Relaxed structures from a DFT study of these cases:
- solid Lu(C9H15O2)3(phen) (C9H15O2 has SMILES CC(C)C(=O)C=C([O-])C(C)C); molecular crystal, hypothetical packing copied from the Dy analogue
- gaseous Lu(C9H15O2)3(phen) (C9H15O2 has SMILES CC(C)C(=O)C=C([O-])C(C)C); hypothetical packing copied from the Dy analogue

They can include metastable forms, forms that only their symmetry keeps from distorting, and reference structures, such as a clean host or a free molecule. Many lattices were held, and may come from another functional.

The crystal (LuC39H53N2O6), relaxed in rev-vdW-DF2 with the lattice free:
{"group": "P2_1/c", "cell": {"a": 12.577, "b": 23.758, "c": 15.929, "beta": 127.94}, "sites": [["C", "4e", 0.0341, 0.0618, 0.1881], ["C", "4e", 0.035, 0.078, 0.6409], ["C", "4e", 0.0387, 0.5054, 0.3513], ["C", "4e", 0.0426, 0.2131, 0.3291], ["C", "4e", 0.0532, 0.7234, 0.4546], ["C", "4e", 0.0576, 0.6845, 0.5241], ["C", "4e", 0.0667, 0.2452, 0.6143], ["C", "4e", 0.0874, 0.7339, 0.2161], ["C", "4e", 0.1036, 0.5721, 0.9426], ["C", "4e", 0.1165, 0.0693, 0.147], ["C", "4e", 0.1268, 0.0634, 0.3101], ["C", "4e", 0.1354, 0.0555, 0.6254], ["C", "4e", 0.1493, 0.2475, 0.3536], ["C", "4e", 0.1567, 0.6543, 0.1522], ["C", "4e", 0.1608, 0.2045, 0.0426], ["C", "4e", 0.1677, 0.729, 0.4558], ["C", "4e", 0.1747, 0.2442, 0.1142], ["C", "4e", 0.1771, 0.6513, 0.5956], ["C", "4e", 0.179, 0.5033, 0.4319], ["C", "4e", 0.1986, 0.6919, 0.2466], ["C", "4e", 0.2056, 0.5948, 0.941], ["C", "4e", 0.2168, 0.1042, 0.6276], ["C", "4e", 0.2283, 0.0121, 0.712], ["C", "4e", 0.2502, 0.0473, 0.9787], ["C", "4e", 0.2781, 0.6952, 0.5195], ["C", "4e", 0.2836, 0.2207, 0.3934], ["C", "4e", 0.2859, 0.6555, 0.5908], ["C", "4e", 0.2869, 0.5841, 0.7281], ["C", "4e", 0.3322, 0.7216, 0.2931], ["C", "4e", 0.3497, 0.1901, 0.5], ["C", "4e", 0.3508, 0.5912, 0.0427], ["C", "4e", 0.3792, 0.2354, 0.9028], ["C", "4e", 0.3981, 0.5841, 0.7272], ["C", "4e", 0.3983, 0.6201, 0.6591], ["C", "4e", 0.4021, 0.0457, 0.0677], ["C", "4e", 0.4098, 0.6504, 0.0801], ["C", "4e", 0.437, 0.5553, 0.0254], ["C", "4e", 0.4372, 0.0765, 0.1664], ["C", "4e", 0.475, 0.073, 0.0283], ["H", "4e", 0.0416, 0.5959, 0.3445], ["H", "4e", 0.0526, 0.0676, 0.0594], ["H", "4e", 0.0591, 0.1678, 0.3399], ["H", "4e", 0.0652, 0.6297, 0.1211], ["H", "4e", 0.0691, 0.0618, 0.3413], ["H", "4e", 0.0731, 0.2134, 0.667], ["H", "4e", 0.078, 0.0351, 0.5465], ["H", "4e", 0.1337, 0.552, 0.0158], ["H", "4e", 0.1373, 0.6798, 0.0862], ["H", "4e", 0.1509, 0.1352, 0.5645], ["H", "4e", 0.1641, 0.7396, 0.9039], ["H", "4e", 0.1699, 0.11, 0.1732], ["H", "4e", 0.1715, 0.5245, 0.2084], ["H", "4e", 0.189, 0.1017, 0.3401], ["H", "4e", 0.1919, 0.0354, 0.1786], ["H", "4e", 0.1942, 0.0266, 0.3421], ["H", "4e", 0.212, 0.6643, 0.3088], ["H", "4e", 0.2345, 0.543, 0.4624], ["H", "4e", 0.2381, 0.6244, 0.1767], ["H", "4e", 0.2436, 0.1953, 0.0397], ["H", "4e", 0.2603, 0.1888, 0.3333], ["H", "4e", 0.2698, 0.2332, 0.6672], ["H", "4e", 0.2727, 0.126, 0.705], ["H", "4e", 0.2809, 0.0314, 0.7912], ["H", "4e", 0.2828, 0.158, 0.4948], ["H", "4e", 0.2838, 0.557, 0.782], ["H", "4e", 0.2894, 0.0885, 0.616], ["H", "4e", 0.3041, 0.5033, 0.2036], ["H", "4e", 0.3239, 0.7478, 0.2321], ["H", "4e", 0.3293, 0.2095, 0.8306], ["H", "4e", 0.3489, 0.5707, 0.1038], ["H", "4e", 0.3562, 0.6753, 0.1019], ["H", "4e", 0.3619, 0.7496, 0.3593], ["H", "4e", 0.3638, 0.6984, 0.5182], ["H", "4e", 0.376, 0.2203, 0.5628], ["H", "4e", 0.395, 0.0549, 0.2012], ["H", "4e", 0.3959, 0.5124, 0.9988], ["H", "4e", 0.3965, 0.1196, 0.1453], ["H", "4e", 0.4004, 0.6724, 0.015], ["H", "4e", 0.4126, 0.6903, 0.3218], ["H", "4e", 0.414, 0.2064, 0.9691], ["H", "4e", 0.4149, 0.5729, 0.4083], ["H", "4e", 0.4337, 0.0013, 0.0882], ["H", "4e", 0.4403, 0.1168, 0.0039], ["H", "4e", 0.4416, 0.5746, 0.9648], ["H", "4e", 0.4438, 0.1692, 0.5259], ["H", "4e", 0.4526, 0.5792, 0.2726], ["H", "4e", 0.4538, 0.0504, 0.9591], ["H", "4e", 0.4589, 0.052, 0.4], ["H", "4e", 0.4674, 0.2438, 0.4178], ["H", "4e", 0.4826, 0.1485, 0.3502], ["H", "4e", 0.4829, 0.5559, 0.7807], ["H", "4e", 0.4839, 0.6217, 0.6573], ["Lu", "4e", 0.0023, 0.6308, 0.6887], ["N", "4e", 0.0473, 0.1762, 0.9736], ["N", "4e", 0.1797, 0.6168, 0.6647], ["O", "4e", 0.0366, 0.5381, 0.6913], ["O", "4e", 0.0843, 0.1026, 0.7292], ["O", "4e", 0.1198, 0.7141, 0.7366], ["O", "4e", 0.1416, 0.199, 0.8437], ["O", "4e", 0.1856, 0.6194, 0.8609], ["O", "4e", 0.1964, 0.0962, 0.9518]]}

A free molecule (39 C, 53 H, 1 Lu, 2 N and 6 O atoms), relaxed in rev-vdW-DF2:
101
pbc="F F F"
H -2.015 -5.812 -2.938
H -4.099 -4.483 -3.087
H 0.374 -6.018 -2.142
H -5.358 -2.358 -2.556
H 2.311 -4.971 -0.93
H -5.341 -0.085 -1.484
H -0.65 -0.43 4.718
H -0.204 4.713 0.812
H 3.037 -0.604 -3.665
H 2.037 -2.659 0.028
H -3.231 0.711 -0.364
H -3.859 -1.187 3.642
H -4.93 0.233 3.806
H -4.219 -0.176 2.218
H -2.221 2.839 3.387
H -3.967 2.591 3.67
H -3.246 2.223 2.074
H 0.774 -3.768 3.711
H 2.48 -3.706 4.233
H 2.046 -3.334 2.541
H 2.823 0.054 4.092
H 3.219 -1.012 2.724
H 3.698 -1.475 4.387
H 3.46 3.528 1.305
H 3.21 2.109 2.351
H 3.685 3.677 3.071
H 1.13 2.03 3.934
H 0.041 3.437 3.997
H 1.701 3.575 4.636
H -0.229 4.498 -2.637
H -1.874 4.79 -3.268
H -1.261 3.119 -3.094
H -3.917 4.285 -1.803
H -3.706 3.484 -0.223
H -3.362 2.592 -1.733
H 0.27 -2.696 -4.383
H -0.659 -1.969 -5.723
H -1.214 -1.764 -4.039
H 0.237 1.623 -4.928
H -1.214 0.796 -4.309
H -0.715 0.573 -6.014
H 4.484 -2.511 -0.911
H 4.258 -1.473 0.529
H 5.854 -1.57 -0.266
H 4.592 1.818 -1.345
H 5.93 0.955 -0.536
H 4.337 1.103 0.266
H -2.618 0.721 4.689
H 1.24 -1.656 4.992
H 1.471 4.65 2.354
H -1.787 5.046 -0.755
H 1.378 -0.594 -5.216
H 4.865 -0.48 -2.32
O -1.603 0.267 1.61
O 0.739 -1.177 1.79
O 0.941 1.622 1.234
O -1.01 1.864 -0.707
O 0.062 -0.146 -2.251
O 2.169 -0.177 -0.482
C -2.069 -4.814 -2.497
C -3.218 -4.08 -2.58
C 0.298 -5.016 -1.71
C -4.465 -1.975 -2.055
C 1.364 -4.442 -1.046
C -4.457 -0.725 -1.467
C -0.565 -0.426 3.63
C -0.15 3.639 0.622
C 2.344 -0.459 -2.835
C -0.911 -4.297 -1.832
C -3.301 -2.771 -2.005
C 1.222 -3.148 -0.511
C -3.283 -0.27 -0.839
C -0.956 -2.999 -1.259
C -2.166 -2.224 -1.348
C -1.594 0.179 2.884
C 0.534 -1.085 3.047
C 0.761 2.876 1.379
C -0.965 3.103 -0.389
C 0.967 -0.359 -3.123
C 2.873 -0.328 -1.538
N 0.1 -2.443 -0.618
N -2.168 -0.991 -0.788
C -4.029 -0.153 3.303
C -3.078 2.186 3.162
C 1.726 -3.228 3.589
C 2.911 -0.999 3.781
C 3.079 3.2 2.285
C 1.086 3.126 3.84
C -1.264 4.121 -2.641
C -3.293 3.574 -1.24
C -0.323 -1.818 -4.685
C -0.349 0.692 -4.982
C 4.767 -1.553 -0.445
C 4.841 0.96 -0.701
C -2.816 0.741 3.603
C 1.577 -1.744 3.944
C 1.598 3.558 2.457
C -1.834 4.045 -1.216
C 0.49 -0.52 -4.563
C 4.384 -0.362 -1.334
Lu -0.009 -0.003 0.03
